Computed values

compound	symmetry	method	calculated lowest direct bandgap [eV]
AcGaO$_{3}$	Pm$\bar{3}$m, no. 221	HSE06	5.04